Simulation summary

With PET-OMat-S (machine-learned potential), we obtain for tetragonal Al2 Ir1 Rh1 [P4/mmm] (remark: without LO-TO splitting) a highest Γ-point phonon frequency of 329 cm-1.
With DFT-PBEsol, we obtain for rock-salt lanthanum monoselenide [Fm3̄m] (at p = 1.5 GPa) (remark: without LO-TO splitting) a highest Γ-point phonon frequency of 194 cm-1.
With DFT-PBE, we obtain for orthorhombic Cd3 Mg3 O8 Zn2 [Pmm2] an enthalpy of formation of -1.67 eV per atom.
Calculations on BaPbSn2O6 [P4/mmm] (+1.2% shear strain between [100] and [001]) with HSE06@PBE yield a theoretical minimum vertical band gap of 3.591 eV.
Calculations on hexagonal Pb6 S5 Se1 [P6̄m2] with PET-MAD-S 1.6 (machine-learned potential) yield a volume per atom of 33.0 Å³ per atom.
Calculations on monoclinic C8 Nb1 Ta5 V2 [P2/m] with DFT-r2SCAN yield a volume per atom of 10.7 Å³ per atom.
Calculations on Sr2NbSnO6 [P4/mmm] with TPSS (remark: doubtful: it includes the strain energy of another functional's geometry) yield an enthalpy of formation of -2.53 eV per atom.
With DFT-PBEsol, we obtain for hexagonal Al1 Ga1 In2 S6 [P6̄m2] (at p = 4 GPa) (remark: without LO-TO splitting) a highest Γ-point phonon frequency of 476 cm-1.
With DFT-PBE, we obtain for rhombohedral C2 Hf3 N3 Zr2 [R3m] (-1.6% equibiaxial strain in (0001)) a theoretical band gap of 0.00 eV.
With DFT-r2SCAN, we obtain for hexagonal Al2 N3 Sc1 [P6₃mc] (lattice parameters set to GaAl₂N₃ values) a wavenumber of the lowest-lying optical phonon at the Brillouin zone centre (negative if imaginary) of 58.39 cm-1, an average ε∞ of 5.028, a zero-frequency electronic refractive index (directional average) of 2.242 and a birefringence (ne − no) of -0.023.
With r2SCAN+D3(BJ), we obtain for trigonal Nb3 Re1 S4 Se4 [P3m1] (-1% equibiaxial strain in (0001)) a mean density of states in a window of roughly ±0.4 eV centred on EF of 0.644 states/eV per atom, an energy difference ΔE with respect to the unstrained lattice of 3.185 meV per atom and a mean in-plane stress σ∥ (positive = tensile) of -2.385 GPa.
Calculations on ScIn3O6 [P-3m1] (+1.6% uniaxial strain along [11-20], other dimensions held) with DFT-PBE yield an energy difference ΔE with respect to the unstrained lattice of 2.147 meV per atom and a σ_uniaxial (tensile > 0) of 3.473 GPa.
Calculations on monoclinic Ga2 N3 Y1 [Cm] (at p = 7.5 GPa) with DFT-PBEsol yield a lattice constant a of 11.94 Å, a cell length b of 3.338 Å, a cell length c of 7.929 Å, a crystal density of 5.889 g/cm^3, an average nearest-neighbor distance of 1.960 Å and a min. Ga–1NN distance of 1.880 Å.
Calculations on cubic Ir1 Mo2 [Fm3̄m] with PET-OMat-S (machine-learned potential) yield an enthalpy of formation of 0.57 eV per atom.
With PET-OMAD-S (machine-learned potential), we obtain for Sc3GaGe [Pm-3m] an enthalpy of formation of -0.21 eV per atom.
Calculations on tetragonal Mo1 S5 V1 [I4mm] with PET-OMAD-S (machine-learned potential) yield a volume per atom of 29.3 Å³ per atom.
With SevenNet-0 (machine-learned potential), we obtain for half-Heusler ScNiBi [F-43m] (-1.6% biaxial strain in the (001) plane) a volume per atom of 20.0 Å³ per atom.
With DFT-PBEsol, we obtain for trigonal Ag2 Al1 Cu1 [P3m1] (uniaxial strain ∥ [112̄0]: -0.8%) a volume per atom of 15.0 Å³ per atom.
With DFT (LDA), we obtain for orthorhombic Fe1 Ge1 Si1 [Fmmm] a theoretical band gap of 0.00 eV.
Calculations on orthorhombic Nb1 O8 Ti2 W1 [Immm] (uniaxial strain ∥ [100]: +4.5%) with DFT-PBEsol yield a volume per atom of 11.0 Å³ per atom.
Calculations on tetragonal ordered Mg₀.₅Cd₀.₅Te [P4̄m2] with PBE+D3(BJ) yield a volume per atom of 33.5 Å³ per atom.
With DFT-PBE, we obtain for orthorhombic ordered Hf₀.₅Ti₀.₅Si₂ [Amm2] (uniaxial strain ∥ [100]: +0.75%) a mean density of states in a window of roughly ±0.2 eV centred on EF of 0.238 states/eV per atom, an energy difference ΔE with respect to the unstrained lattice of 0.618 meV per atom and a σ_uniaxial (tensile > 0) of 1.798 GPa.
With DFT-PBE, we obtain for hexagonal Hf1 Mo1 N2 [P6̄m2] (-1.5% equibiaxial strain in (0001)) a volume per atom of 12.5 Å³ per atom.
Calculations on an atomically thin sheet of P1 Te2 Ti1 Zr1 (uniaxial strain εyy = +2.4%, y in-plane and ⊥ shortest lattice vector) with DFT-PBEsol yield a mean density of states in a window of roughly ±0.2 eV centred on EF of 0.455 states/eV per atom, an energy difference ΔE with respect to the unstrained lattice of 4.031 meV per atom and a uniaxial membrane stress (negative in compression) of 2.592 N/m.